Calculated properties

Calculations on AlSi3As (space group Cc) with HSE06 yield a computed band gap of 1.14 eV. Calculations on rubidium tellurite (space group P-3, #147) with r2SCAN with independent particles and HSE06's gap, where absorption reaches 1 per μm (remark: by direct transitions alone, 0.18 eV above the indirect gap) yield an optical absorption edge taken at α = 1 μm⁻¹ of 4.96 eV. With r2SCAN, from the optical spectrum, we obtain for Ti2NbSb (space group P4_2/mmc, #131) an intraband plasma energy ħω_p of 3.21 eV. Calculations on BaMg2Hg2 (space group I4/mmm, #139) (wavelength: 555, thickness: 10) with PBEsol, for the best-conducting or the mean polarisation yield an Epl of the lowest plasmon mode (best-conducting or average polarization) of 7.12 eV.